First-principles data

[r2SCAN] AlNbO4 (I41md): electron effective mass = 2.01 m_e